Within ωB97M-V//r2SCAN+rVV10, the reaction Mo(cht)(CO)3 → Mo(cht)(CO)2* + CO (Mo(cht)(CO)3 = tricarbonyl(cycloheptatriene)molybdenum) at a full inhibitor layer of (dimethylamino)trimethylsilane (bound by SiMe3(NMe2) + H* → SiC3H9* + C2H7N; 2.8 per nm²) on OH-terminated amorphous SiO2 (4.1 OH nm⁻²) (cell footprint 1.45 nm²) (remark: not checked against measurements; a spectator ligand has slipped on or left its metal; from a constrained structure, not a true saddle; one patch of a glass that a learned potential made; the slab has a lower form) is found to have an apparent activation energy relative to the separated reactants of 2.09 eV, a ΔE‡ (from the adsorbed state) of 2.79 eV and a shift of the transition-state energy by the inhibitor, inhibited less uninhibited surface, each at its best site of 1.74 eV.

Within r2SCAN+rVV10, the reaction MoCl5 → MoCl5* (between the inhibitors) at a full inhibitor layer of butanal (bound by butanal → C4H7O* + ½ H2; 5.9 per nm²), less one molecule per cell, on clean Mo(110) surface (cell footprint 1.54 nm²) (remark: not checked against measurements; the inhibitors move aside, over an unknown barrier; the top may be a constrained point on the way into the layer) is found to have an apparent activation energy relative to the separated reactants of -1.39 eV.